Simulation summary

According to rev-vdW-DF2, the step c-[C(CH2CH3)(SiCl3)CHCHCHCH](ad) → c-[C(CH2CH3)(SiCl2)CHCHCHCH](ad) + Cl(ad) on the Si-terminated (011) facet of IrSi (b < a < c) has a breaking Si-Cl bond distance at the TS of 3.01 Å, a ν_imag of the transition state (magnitude, slab frozen) of 68 1/cm, a net Bader charge on the adsorbate in the activated complex of -1.67 e and a zero-point energy correction to the forward activation energy of -0.06 eV. According to rev-vdW-DF2, the TiSi(210) surface reaction SiCl3I* → SiCl2I* + Cl* (Si-terminated slab, cell edges b < c < a) (remark: DFT didn't follow the whole path) has a breaking Si-Cl bond distance at the TS of 2.12 Å, a ν_imag of the transition state (magnitude, slab frozen) of 65 1/cm, a net Bader charge on the adsorbate in the activated complex of -0.23 e and a zero-point energy correction to the forward activation energy of -0.02 eV. At the rev-vdW-DF2 level, the reaction SiHCl* → SiH* + Cl* on Si-terminated hexagonal MoSi2(10-11) (remark: the saddle has no imaginary mode on a rigid slab; the surface itself rearranges) shows a breaking Si-Cl bond distance at the TS of 2.50 Å, a net Bader charge on the adsorbate in the activated complex of -0.34 e and a zero-point energy correction to the forward activation energy of -0.02 eV. According to rev-vdW-DF2, the reaction SiClF3* → SiF3* + Cl* on Si-terminated tetragonal WSi2(112) has a breaking Si-Cl bond distance at the TS of 2.23 Å, a ν_imag of the transition state (magnitude, slab frozen) of 69 1/cm, a net Bader charge on the adsorbate in the activated complex of -0.40 e and a zero-point energy correction to the forward activation energy of -0.03 eV. According to rev-vdW-DF2, the reaction SiCl3CH3* → SiCl2CH3* + Cl* on Si-terminated Mo3Si(110) has a breaking Si-Cl bond distance at the TS of 2.24 Å, a ν_imag of the transition state (magnitude, slab frozen) of 54 1/cm, a net Bader charge on the adsorbate in the activated complex of -0.31 e and a zero-point energy correction to the forward activation energy of -0.03 eV. At the rev-vdW-DF2 level, surface decomposition of SiCl2I* to SiClI* + Cl* on the Si termination of NbSi2(10-12) shows a breaking Si-Cl bond distance at the TS of 2.78 Å, a ν_imag of the transition state (magnitude, slab frozen) of 97 1/cm, a net Bader charge on the adsorbate in the activated complex of -0.77 e and a zero-point energy correction to the forward activation energy of -0.02 eV. At the rev-vdW-DF2 level, the reaction SiCl2F2* → SiClF2* + Cl* on Si-terminated TaSi2(10-12) shows a breaking Si-Cl bond distance at the TS of 2.20 Å, a ν_imag of the transition state (magnitude, slab frozen) of 93 1/cm, a net Bader charge on the adsorbate in the activated complex of -0.31 e and a zero-point energy correction to the forward activation energy of -0.03 eV. At the rev-vdW-DF2 level, the reaction SiCl* + H* → HCl* + Si* on Si-terminated ZrSi2(021) (axes c < a < b) shows a breaking Si-Cl bond distance at the TS of 2.64 Å, a Cl–H distance in the transition state, forming bond of 1.49 Å, a ν_imag of the transition state (magnitude, slab frozen) of 404 1/cm, a net Bader charge on the adsorbate in the activated complex of -0.30 e and a zero-point energy correction to the forward activation energy of -0.09 eV. According to rev-vdW-DF2, the reaction SiCl2F* → SiClF* + Cl* on Ru/Si-terminated CsCl-type RuSi(110) (remark: the saddle is mainly another motion than the bond's breaking) has a breaking Si-Cl bond distance at the TS of 4.46 Å, a ν_imag of the transition state (magnitude, slab frozen) of 19 1/cm, a net Bader charge on the adsorbate in the activated complex of -0.23 e and a zero-point energy correction to the forward activation energy of -0.02 eV. According to rev-vdW-DF2, the decomposition of surface-bound SiCl4 to surface-bound SiCl3 and chlorine adatom on Cu(111) has a breaking Si-Cl bond distance at the TS of 2.14 Å, a ν_imag of the transition state (magnitude, slab frozen) of 127 1/cm, a net Bader charge on the adsorbate in the activated complex of -0.29 e and a zero-point energy correction to the forward activation energy of -0.04 eV. At the rev-vdW-DF2 level, the reaction cyclo[CH(SiCl3)CHCHCHCH]* → cyclo[CH(SiCl2)CHCHCHCH]* + Cl* on Si-terminated MnP-type RhSi(011) (axes b < a < c) shows a breaking Si-Cl bond distance at the TS of 2.95 Å, a ν_imag of the transition state (magnitude, slab frozen) of 80 1/cm, a net Bader charge on the adsorbate in the activated complex of -1.59 e and a zero-point energy correction to the forward activation energy of -0.06 eV. At the rev-vdW-DF2 level, the reaction SiH3Cl* → SiH3* + Cl* on Co/Si-terminated CoSi(100) (remark: it probably has a faster way to split) shows a breaking Si-Cl bond distance at the TS of 2.86 Å, a ν_imag of the transition state (magnitude, slab frozen) of 31 1/cm, a net Bader charge on the adsorbate in the activated complex of -0.39 e and a zero-point energy correction to the forward activation energy of -0.02 eV.